Relaxed structures from a DFT study of interstitial Cu at the threading edge (a-type) dislocation in ZnO (P63mc)

They can include metastable forms and reference structures, such as a clean host or a free molecule. Learned potentials proposed many of the starting structures, and made any amorphous part.

The defect in the dipole's cell (CuO340Zn340), relaxed in r2SCAN:
681
Lattice="27.3351 0 0 1.646 28.0585 -0.0001 0 0 10.4225" pbc="T T T"
Zn 19.709 0.181 0.008
Zn 23.118 0.273 0.001
Zn 26.574 0.455 -0.001
Zn 22.82 11.337 0
Zn 21.255 14.131 0.006
Zn 24.281 14.342 0
Zn 19.716 16.937 0.006
Zn 22.713 17.122 0.012
Zn 25.687 17.426 0.007
Zn 1.384 17.627 0.001
Zn 23.99 20.243 0.022
Zn 27.047 20.407 0.016
Zn 2.859 20.516 0.003
Zn 24.968 23.015 0.003
Zn 28.363 23.192 0.002
Zn 19.662 25.485 0.022
Zn 23.08 25.558 0.023
Zn 26.549 25.772 0.012
Zn 2.645 25.941 0.001
Zn 21.447 22.718 0.072
Zn 21.11 19.816 0.193
O 18.291 19.876 1.824
O 3.203 9.033 1.931
O 8.918 9.008 1.929
O 6.065 9.311 1.881
O 1.509 11.818 1.946
O 10.607 11.809 1.941
O 4.501 12.073 1.926
O 7.628 12.066 1.923
O 18.194 14.164 1.948
O 15.176 14.375 1.942
O 12.187 14.63 1.947
O 2.944 14.844 1.949
O 9.174 14.843 1.943
O 6.062 14.921 1.944
O 16.727 17.155 1.925
O 13.757 17.456 1.947
O 12.351 20.431 1.948
O 17.467 22.934 1.875
O 14.225 23.124 1.929
O 16.342 0.189 1.991
O 19.707 0.155 2
O 23.13 0.265 1.992
O 12.913 0.371 1.981
O 26.579 0.438 1.988
O 2.684 0.623 1.989
O 9.478 0.587 1.983
O 6.081 0.685 1.989
O 18.033 2.89 1.982
O 21.397 2.9 1.985
O 14.665 2.969 1.981
O 24.808 3.007 1.983
O 0.92 3.187 1.986
O 11.244 3.151 1.981
O 4.377 3.423 2
O 7.795 3.402 1.996
O 19.718 5.628 1.975
O 16.395 5.665 1.973
O 23.052 5.667 1.976
O 13.05 5.78 1.972
O 26.429 5.793 1.976
O 2.528 6.021 1.981
O 9.637 5.998 1.977
O 6.09 6.376 2.011
O 18.13 8.454 1.965
O 21.313 8.45 1.967
O 24.482 8.549 1.966
O 14.972 8.556 1.961
O 11.879 8.739 1.955
O 27.584 8.744 1.959
O 19.722 11.285 1.961
O 16.632 11.364 1.955
O 22.814 11.351 1.964
O 13.592 11.561 1.95
O 25.857 11.552 1.961
O 21.249 14.153 1.961
O 24.265 14.362 1.964
O 27.258 14.621 1.958
O 19.721 16.967 1.951
O 22.697 17.161 1.97
O 25.679 17.43 1.972
O 1.378 17.632 1.964
O 10.727 17.64 1.95
O 4.487 17.736 1.958
O 7.624 17.738 1.953
O 24.016 20.231 1.983
O 15.403 20.285 1.954
O 27.063 20.406 1.979
O 2.866 20.513 1.968
O 9.223 20.524 1.956
O 6.047 20.553 1.962
O 25.071 23.033 1.984
O 10.968 23.236 1.958
O 28.397 23.188 1.98
O 4.379 23.277 1.974
O 7.681 23.293 1.967
O 19.667 25.439 2.027
O 23.115 25.579 2.015
O 16.205 25.66 1.989
O 26.564 25.763 1.998
O 2.651 25.928 1.986
O 12.773 25.872 1.973
O 6.032 26.01 1.981
O 9.396 25.99 1.976
O 21.101 20.036 2.065
O 21.755 22.814 2.052
Zn 19.715 2.046 2.606
Zn 16.332 2.08 2.601
Zn 23.128 2.148 2.605
Zn 12.913 2.255 2.598
Zn 26.571 2.319 2.604
Zn 2.694 2.51 2.605
Zn 9.469 2.474 2.6
Zn 6.082 2.572 2.608
Zn 14.698 4.846 2.597
Zn 18.047 4.765 2.601
Zn 21.392 4.776 2.602
Zn 24.767 4.881 2.602
Zn 11.304 5.025 2.597
Zn 0.851 5.058 2.602
Zn 4.333 5.299 2.62
Zn 7.837 5.277 2.619
Zn 16.52 7.527 2.601
Zn 19.72 7.492 2.604
Zn 22.926 7.53 2.605
Zn 13.364 7.626 2.598
Zn 26.098 7.637 2.603
Zn 1.842 7.797 2.599
Zn 10.291 7.782 2.595
Zn 4.744 8.093 2.626
Zn 7.372 8.055 2.608
Zn 18.15 10.308 2.602
Zn 21.289 10.303 2.606
Zn 15.044 10.409 2.597
Zn 24.405 10.401 2.605
Zn 12.005 10.591 2.589
Zn 27.452 10.594 2.596
Zn 9.019 10.849 2.576
Zn 3.101 10.871 2.582
Zn 6.063 11.11 2.568
Zn 19.715 13.126 2.602
Zn 16.612 13.208 2.592
Zn 22.828 13.193 2.606
Zn 13.588 13.41 2.586
Zn 25.859 13.402 2.599
Zn 1.518 13.663 2.592
Zn 10.599 13.657 2.583
Zn 4.529 13.901 2.592
Zn 7.593 13.894 2.588
Zn 18.154 15.993 2.588
Zn 21.274 15.981 2.606
Zn 15.137 16.214 2.583
Zn 24.29 16.204 2.609
Zn 12.169 16.48 2.586
Zn 27.275 16.469 2.604
Zn 2.969 16.687 2.602
Zn 9.142 16.685 2.593
Zn 6.057 16.763 2.597
Zn 19.722 18.775 2.607
Zn 16.719 18.973 2.564
Zn 22.655 18.991 2.629
Zn 13.808 19.308 2.583
Zn 25.608 19.278 2.619
Zn 1.334 19.483 2.608
Zn 10.756 19.491 2.59
Zn 4.469 19.589 2.601
Zn 7.627 19.59 2.595
Zn 23.501 22.026 2.603
Zn 15.743 22.126 2.581
Zn 12.567 22.28 2.581
Zn 26.775 22.251 2.603
Zn 2.743 22.372 2.599
Zn 6.035 22.415 2.595
Zn 9.312 22.383 2.589
Zn 21.434 24.694 2.625
Zn 17.873 24.75 2.596
Zn 24.889 24.894 2.615
Zn 14.432 24.98 2.582
Zn 4.361 25.147 2.601
Zn 11.056 25.102 2.588
Zn 28.317 25.057 2.605
Zn 7.71 25.162 2.596
Zn 19.661 27.365 2.609
Zn 16.227 27.545 2.599
Zn 23.093 27.47 2.61
Zn 26.542 27.644 2.608
Zn 2.652 27.809 2.603
Zn 12.79 27.751 2.595
Zn 6.043 27.887 2.603
Zn 9.403 27.868 2.6
Zn 18.436 21.544 2.666
Cu 20.723 21.847 3.322
O 4.733 7.993 4.542
O 7.388 7.981 4.535
O 9.017 10.839 4.537
O 3.105 10.859 4.54
O 6.062 11.097 4.513
O 10.592 13.648 4.55
O 4.535 13.889 4.545
O 7.588 13.883 4.543
O 18.149 15.988 4.545
O 15.157 16.231 4.549
O 16.831 19.037 4.526
O 19.17 21.636 4.471
O 16.331 2.095 4.59
O 19.715 2.064 4.594
O 23.128 2.172 4.592
O 12.916 2.264 4.588
O 26.57 2.34 4.592
O 2.693 2.519 4.598
O 9.473 2.478 4.593
O 6.083 2.57 4.6
O 18.048 4.78 4.581
O 21.391 4.793 4.583
O 14.701 4.859 4.58
O 24.764 4.901 4.582
O 11.307 5.034 4.582
O 0.849 5.072 4.586
O 4.34 5.29 4.607
O 7.83 5.271 4.603
O 16.523 7.533 4.568
O 19.72 7.5 4.572
O 22.924 7.537 4.571
O 13.369 7.628 4.562
O 26.095 7.64 4.566
O 1.839 7.79 4.556
O 10.298 7.774 4.554
O 18.149 10.309 4.566
O 21.29 10.304 4.569
O 15.041 10.405 4.561
O 24.409 10.396 4.568
O 12.004 10.584 4.555
O 27.457 10.585 4.561
O 19.716 13.125 4.564
O 16.604 13.204 4.554
O 22.838 13.185 4.568
O 13.585 13.409 4.554
O 25.872 13.39 4.566
O 1.529 13.653 4.557
O 21.288 15.967 4.563
O 24.307 16.189 4.573
O 12.172 16.474 4.555
O 27.281 16.462 4.571
O 2.974 16.679 4.564
O 9.14 16.678 4.556
O 6.057 16.756 4.558
O 19.737 18.74 4.55
O 22.684 18.962 4.584
O 13.857 19.303 4.553
O 25.594 19.279 4.591
O 1.328 19.478 4.58
O 10.776 19.486 4.562
O 4.469 19.586 4.571
O 7.633 19.587 4.566
O 23.441 22.034 4.635
O 15.974 22.091 4.57
O 12.639 22.273 4.573
O 26.758 22.253 4.601
O 2.739 22.375 4.587
O 6.041 22.418 4.579
O 9.336 22.383 4.575
O 17.912 24.715 4.598
O 21.444 24.702 4.641
O 24.885 24.899 4.616
O 14.461 24.951 4.579
O 11.07 25.101 4.579
O 28.313 25.068 4.597
O 4.361 25.157 4.588
O 7.715 25.168 4.583
O 19.664 27.376 4.606
O 16.237 27.54 4.594
O 23.093 27.493 4.606
O 12.801 27.75 4.588
O 26.54 27.663 4.599
O 2.65 27.825 4.595
O 6.043 27.897 4.592
O 9.409 27.873 4.589
Zn 6.081 6.403 5.127
Zn 6.067 9.291 5.15
Zn 16.338 0.215 5.211
Zn 19.705 0.188 5.218
Zn 23.136 0.301 5.22
Zn 12.917 0.384 5.204
Zn 26.582 0.464 5.213
Zn 2.687 0.636 5.209
Zn 9.484 0.593 5.203
Zn 6.086 0.688 5.207
Zn 18.03 2.911 5.208
Zn 21.398 2.922 5.207
Zn 14.662 2.988 5.201
Zn 24.811 3.032 5.206
Zn 0.923 3.206 5.204
Zn 11.244 3.165 5.198
Zn 4.382 3.418 5.204
Zn 7.795 3.4 5.201
Zn 19.717 5.636 5.201
Zn 16.391 5.673 5.196
Zn 23.055 5.676 5.198
Zn 13.041 5.786 5.184
Zn 26.438 5.8 5.187
Zn 2.547 6.031 5.168
Zn 9.619 6.005 5.165
Zn 21.313 8.445 5.206
Zn 14.972 8.549 5.199
Zn 18.129 8.451 5.204
Zn 24.483 8.539 5.204
Zn 11.882 8.729 5.194
Zn 27.585 8.732 5.2
Zn 3.212 9.022 5.186
Zn 8.916 8.998 5.181
Zn 19.72 11.274 5.21
Zn 22.821 11.335 5.212
Zn 16.625 11.355 5.202
Zn 25.867 11.536 5.205
Zn 13.587 11.554 5.195
Zn 1.517 11.804 5.194
Zn 10.601 11.797 5.188
Zn 4.508 12.058 5.185
Zn 7.623 12.05 5.182
Zn 18.182 14.148 5.205
Zn 21.258 14.126 5.216
Zn 24.285 14.337 5.213
Zn 15.168 14.377 5.193
Zn 12.175 14.618 5.191
Zn 27.275 14.607 5.204
Zn 2.956 14.833 5.201
Zn 9.166 14.832 5.194
Zn 6.064 14.912 5.197
Zn 19.719 16.908 5.204
Zn 22.725 17.108 5.234
Zn 16.739 17.187 5.188
Zn 13.753 17.447 5.195
Zn 25.697 17.421 5.219
Zn 1.39 17.624 5.215
Zn 10.723 17.632 5.201
Zn 4.493 17.732 5.208
Zn 7.623 17.733 5.204
Zn 15.441 20.266 5.184
Zn 12.374 20.421 5.203
Zn 27.07 20.406 5.229
Zn 2.87 20.516 5.218
Zn 9.233 20.522 5.205
Zn 6.052 20.555 5.21
Zn 14.334 23.091 5.216
Zn 11.008 23.233 5.203
Zn 28.396 23.201 5.226
Zn 4.383 23.288 5.213
Zn 7.696 23.299 5.206
Zn 19.672 25.486 5.225
Zn 23.138 25.638 5.246
Zn 16.224 25.658 5.201
Zn 26.571 25.791 5.223
Zn 2.654 25.947 5.214
Zn 12.793 25.869 5.199
Zn 6.037 26.02 5.208
Zn 9.407 25.995 5.203
Zn 21.142 19.783 5.339
Zn 18.373 19.938 5.289
Zn 24.026 20.228 5.264
Zn 17.72 22.878 5.279
Zn 25.074 23.049 5.266
Zn 21.835 22.929 5.359
O 3.202 9.034 7.142
O 8.918 9.008 7.141
O 6.065 9.311 7.093
O 4.501 12.074 7.138
O 7.628 12.066 7.135
O 19.726 16.961 7.15
O 16.762 17.216 7.148
O 15.459 20.279 7.141
O 16.34 0.193 7.203
O 19.712 0.161 7.209
O 23.12 0.251 7.209
O 12.925 0.354 7.195
O 26.573 0.429 7.202
O 2.683 0.617 7.202
O 9.488 0.573 7.196
O 6.085 0.678 7.202
O 18.033 2.891 7.195
O 21.4 2.9 7.196
O 14.663 2.969 7.192
O 24.805 3.002 7.197
O 11.247 3.145 7.194
O 0.918 3.183 7.198
O 4.378 3.419 7.212
O 7.798 3.396 7.208
O 19.718 5.628 7.187
O 16.394 5.666 7.185
O 23.053 5.668 7.187
O 13.049 5.781 7.184
O 26.428 5.791 7.188
O 2.527 6.02 7.193
O 9.639 5.996 7.189
O 6.091 6.374 7.223
O 18.13 8.456 7.177
O 21.313 8.451 7.179
O 24.482 8.55 7.178
O 14.972 8.559 7.173
O 11.88 8.742 7.167
O 27.583 8.745 7.172
O 19.721 11.288 7.172
O 16.633 11.369 7.167
O 22.814 11.353 7.176
O 13.596 11.57 7.164
O 25.856 11.556 7.173
O 1.508 11.82 7.159
O 10.608 11.812 7.153
O 18.195 14.172 7.16
O 21.249 14.155 7.171
O 15.187 14.399 7.159
O 24.26 14.372 7.177
O 12.191 14.636 7.159
O 27.255 14.627 7.171
O 2.943 14.847 7.161
O 9.177 14.845 7.155
O 6.063 14.923 7.156
O 22.681 17.183 7.189
O 25.668 17.441 7.184
O 13.77 17.466 7.16
O 1.372 17.637 7.178
O 10.735 17.643 7.163
O 4.486 17.739 7.171
O 7.627 17.74 7.166
O 18.403 20.071 7.209
O 21.067 20.073 7.2
O 23.962 20.248 7.217
O 12.386 20.425 7.165
O 27.035 20.407 7.191
O 2.855 20.513 7.182
O 9.238 20.521 7.17
O 6.049 20.552 7.176
O 17.862 22.814 7.235
O 24.961 22.998 7.241
O 14.388 23.06 7.189
O 11.023 23.216 7.179
O 28.361 23.175 7.204
O 4.373 23.272 7.19
O 7.697 23.286 7.183
O 19.678 25.479 7.22
O 23.081 25.547 7.235
O 16.248 25.62 7.191
O 26.546 25.745 7.209
O 12.805 25.841 7.186
O 2.643 25.919 7.199
O 6.034 26.003 7.194
O 9.409 25.978 7.189
O 21.479 22.778 7.254
Zn 19.717 2.048 7.817
Zn 16.329 2.081 7.813
Zn 23.125 2.139 7.818
Zn 12.916 2.242 7.809
Zn 26.569 2.312 7.817
Zn 2.694 2.506 7.817
Zn 9.473 2.464 7.811
Zn 6.084 2.567 7.819
Zn 14.696 4.845 7.809
Zn 18.047 4.766 7.812
Zn 21.394 4.776 7.814
Zn 24.766 4.878 7.813
Zn 11.305 5.02 7.808
Zn 0.85 5.055 7.814
Zn 4.333 5.297 7.832
Zn 7.839 5.273 7.83
Zn 16.52 7.529 7.813
Zn 19.72 7.493 7.815
Zn 22.927 7.53 7.816
Zn 13.364 7.628 7.809
Zn 26.097 7.636 7.815
Zn 1.841 7.796 7.811
Zn 10.292 7.782 7.806
Zn 4.744 8.094 7.838
Zn 7.372 8.054 7.82
Zn 18.15 10.31 7.814
Zn 21.288 10.305 7.817
Zn 15.045 10.412 7.808
Zn 24.405 10.402 7.817
Zn 12.009 10.596 7.8
Zn 27.45 10.596 7.808
Zn 9.02 10.85 7.787
Zn 3.1 10.873 7.793
Zn 6.063 11.111 7.779
Zn 19.715 13.129 7.814
Zn 16.613 13.214 7.804
Zn 22.827 13.195 7.818
Zn 13.599 13.424 7.797
Zn 25.854 13.408 7.811
Zn 1.515 13.667 7.803
Zn 10.604 13.661 7.794
Zn 4.528 13.903 7.803
Zn 7.595 13.896 7.799
Zn 18.154 16.001 7.801
Zn 21.273 15.979 7.825
Zn 15.17 16.249 7.792
Zn 24.278 16.217 7.819
Zn 12.184 16.488 7.798
Zn 27.264 16.477 7.815
Zn 2.964 16.691 7.813
Zn 9.148 16.689 7.804
Zn 6.057 16.767 7.809
Zn 19.733 18.758 7.801
Zn 16.831 19.058 7.79
Zn 13.87 19.323 7.797
Zn 25.567 19.291 7.831
Zn 1.313 19.49 7.819
Zn 10.782 19.497 7.801
Zn 4.464 19.593 7.812
Zn 7.635 19.595 7.806
Zn 19.66 21.68 7.755
Zn 23.289 22.012 7.847
Zn 16.052 22.07 7.757
Zn 26.713 22.248 7.819
Zn 12.662 22.275 7.782
Zn 2.726 22.373 7.811
Zn 6.039 22.416 7.806
Zn 9.343 22.383 7.798
Zn 17.927 24.711 7.802
Zn 14.471 24.941 7.795
Zn 24.867 24.878 7.836
Zn 28.306 25.05 7.82
Zn 4.36 25.144 7.813
Zn 11.074 25.09 7.801
Zn 7.716 25.157 7.808
Zn 19.663 27.379 7.824
Zn 23.081 27.448 7.831
Zn 16.239 27.513 7.808
Zn 26.536 27.63 7.822
Zn 12.801 27.728 7.804
Zn 2.65 27.803 7.816
Zn 6.044 27.882 7.815
Zn 9.409 27.859 7.811
Zn 22.594 19.017 7.856
Zn 21.384 24.663 7.867
O 7.388 7.981 9.747
O 9.018 10.84 9.748
O 6.062 11.097 9.724
O 19.769 18.753 9.743
O 16.862 19.066 9.748
O 16.331 2.094 9.803
O 19.718 2.058 9.806
O 23.122 2.153 9.805
O 12.916 2.264 9.798
O 26.566 2.333 9.803
O 2.691 2.517 9.809
O 9.472 2.477 9.803
O 6.082 2.57 9.811
O 18.049 4.778 9.793
O 21.392 4.789 9.794
O 14.701 4.859 9.791
O 24.762 4.894 9.794
O 11.307 5.034 9.793
O 0.847 5.069 9.797
O 4.339 5.289 9.818
O 7.83 5.271 9.814
O 16.524 7.533 9.779
O 19.72 7.5 9.783
O 22.924 7.536 9.782
O 13.37 7.629 9.773
O 26.094 7.638 9.777
O 1.838 7.789 9.768
O 10.299 7.774 9.764
O 4.732 7.993 9.753
O 18.149 10.31 9.777
O 21.289 10.305 9.78
O 15.043 10.407 9.772
O 24.408 10.397 9.779
O 12.006 10.586 9.766
O 27.456 10.586 9.772
O 3.104 10.859 9.751
O 19.715 13.126 9.774
O 16.608 13.209 9.766
O 22.834 13.188 9.779
O 13.591 13.414 9.764
O 25.869 13.393 9.777
O 10.594 13.649 9.761
O 1.526 13.655 9.768
O 4.534 13.89 9.756
O 7.588 13.883 9.754
O 18.159 15.998 9.756
O 21.275 15.972 9.779
O 15.173 16.243 9.757
O 24.296 16.195 9.782
O 12.179 16.476 9.767
O 27.272 16.466 9.783
O 2.97 16.681 9.775
O 9.142 16.679 9.767
O 6.056 16.758 9.769
O 22.634 18.978 9.806
O 13.878 19.31 9.771
O 25.567 19.283 9.801
O 1.312 19.482 9.79
O 10.782 19.487 9.773
O 4.462 19.588 9.782
O 7.633 19.588 9.777
O 19.54 21.772 9.837
O 16.005 22.077 9.762
O 26.709 22.25 9.812
O 12.644 22.273 9.772
O 2.722 22.376 9.797
O 6.035 22.419 9.788
O 9.336 22.383 9.782
O 17.913 24.736 9.809
O 24.86 24.885 9.828
O 14.465 24.959 9.788
O 11.07 25.102 9.788
O 28.301 25.064 9.809
O 4.356 25.156 9.799
O 7.713 25.168 9.793
O 19.665 27.374 9.824
O 23.077 27.444 9.823
O 16.236 27.537 9.802
O 26.532 27.648 9.811
O 12.8 27.749 9.795
O 2.646 27.82 9.805
O 6.041 27.895 9.803
O 9.408 27.872 9.799
O 23.275 22.017 9.852
O 21.381 24.607 9.876
Zn 6.081 6.403 10.337
Zn 18.438 20.071 10.293
Zn 17.794 22.844 10.31
Zn 16.335 0.213 10.42
Zn 12.917 0.382 10.411
Zn 2.683 0.633 10.419
Zn 9.484 0.592 10.412
Zn 6.085 0.686 10.417
Zn 18.032 2.908 10.417
Zn 21.399 2.919 10.42
Zn 14.661 2.987 10.412
Zn 24.805 3.022 10.415
Zn 0.919 3.202 10.414
Zn 11.243 3.164 10.408
Zn 4.38 3.417 10.414
Zn 7.794 3.4 10.411
Zn 19.718 5.635 10.412
Zn 16.392 5.672 10.407
Zn 23.055 5.675 10.409
Zn 13.041 5.786 10.395
Zn 26.436 5.797 10.398
Zn 2.546 6.029 10.378
Zn 9.619 6.005 10.376
Zn 21.313 8.446 10.416
Zn 18.13 8.451 10.414
Zn 24.482 8.539 10.414
Zn 14.973 8.55 10.409
Zn 11.883 8.73 10.404
Zn 27.584 8.731 10.41
Zn 3.211 9.021 10.396
Zn 8.916 8.998 10.392
Zn 6.067 9.291 10.361
Zn 19.72 11.276 10.421
Zn 16.626 11.359 10.413
Zn 25.865 11.538 10.415
Zn 13.59 11.558 10.404
Zn 1.516 11.805 10.405
Zn 10.602 11.797 10.398
Zn 4.507 12.059 10.395
Zn 7.623 12.051 10.392
Zn 18.185 14.158 10.415
Zn 15.174 14.388 10.398
Zn 12.178 14.619 10.402
Zn 27.272 14.61 10.414
Zn 2.954 14.835 10.411
Zn 9.167 14.832 10.404
Zn 6.063 14.913 10.406
Zn 16.756 17.214 10.387
Zn 13.762 17.449 10.401
Zn 10.727 17.633 10.409
Zn 4.49 17.734 10.418
Zn 7.624 17.734 10.413
Zn 15.464 20.274 10.406
Zn 12.384 20.424 10.404
Zn 9.236 20.523 10.412
Zn 6.049 20.556 10.418
Zn 14.36 23.081 10.367
Zn 11.014 23.23 10.401
Zn 4.372 23.285 10.419
Zn 7.695 23.297 10.412
Zn 16.227 25.653 10.419
Zn 12.795 25.867 10.408
Zn 6.034 26.018 10.418
Zn 9.407 25.994 10.413
